Computed values

transition-state theory on rev-vdW-DF2//r2SCAN+rVV10 predicts that bis(tert-butylimido)bis(dimethylamido)molybdenum adsorbed on a full inhibitor layer of (dimethylamino)trimethylsilane (bound by SiMe3(NMe2) → SiC5H14N* + ½ H2; 2.0 per nm²), less one molecule per cell, on bare Mo(110) (1.54 nm² cell) (remark: not checked against measurements; with estimated vibrations) has an Arrhenius activation energy of molecular desorption at 250 °C of 2.88 eV, a log10 of the first-order rate constant for molecular desorption in s⁻¹ at 150 °C of -11.0, a log10 of the first-order rate constant for molecular desorption in s⁻¹ at 250 °C of -4.5 and a log10 of the first-order rate constant for molecular desorption in s⁻¹ at 350 °C of 0.0.
HSE06 at r2SCAN's lattice gives a substitutional sulfur impurity next to a substitutional nitrogen impurity in diamond (carbon) (charge +1, C3v symmetry, atom: the defect's N, with 3 C as neighbours) a highest local vibrational mode (LVM) frequency with only this atom allowed to move of 1046 cm^-1.
r2SCAN+rVV10 predicts that the reaction N-H* + N-AlMeCl* → (N)2AlCl* + CH4 (later ligand exchange; following N-H* + AlMe2Cl → N-AlMeCl* + CH4; the grafted Al is bonded to one N and one NH2 of the surface) on AlN(101̄0) with NH₂ on every surface Al and H on every surface N, one per atom (0.93 nm² supercell) has a zero-point correction to the activation barrier of -0.12 eV.
r2SCAN+rVV10 predicts that a neutral Y atom on Al's site in H-covered AlN(0001)-2×2 with N adatoms (1.00 nm² cell) (remark: its k-points omit Γ, so the gap may be too wide) has a highest occupied level of the slab (with Y in the top atomic layer (a covered site), relative to vacuum) of -5.67 eV, a lowest unoccupied level of the slab (with Y in the top atomic layer (a covered site), relative to vacuum) of -2.70 eV, a highest occupied level of the slab (with Y in the top atomic layer (a site that bears an adatom), relative to vacuum) of -5.26 eV and a lowest unoccupied level of the slab (with Y in the top atomic layer (a site that bears an adatom), relative to vacuum) of -1.67 eV.